How well do first-principles methods describe Dy3CuSiS7 (P63)?

Density. Calculations give 5.64 g/cm³ with r²SCAN+rVV10, 5.58 g/cm³ with r²SCANh and 5.57 g/cm³ with r²SCAN. Measurements give 5.591 g/cm³ (hexagonal, calculated from X-ray cell).